Calculated properties

Within r2SCAN, cubic ScNi$_4$Au [F-43m] is found to have a formation energy per atom of -0.38 eV atom⁻¹.
monoclinic CaMgAuIn [C2/m] was studied in r2SCAN+SOC, where its formation energy per atom equals -0.62 eV atom⁻¹.
Within HSE06, orthorhombic VRh$_5$ [Cmmm] (remark: doubtful: it includes the strain energy of another functional's geometry) is found to have a formation energy per atom of -0.35 eV atom⁻¹.
Within r2SCAN+D3(BJ), Cu7Al6 [R-3m] is found to have a formation energy per atom of -0.15 eV atom⁻¹.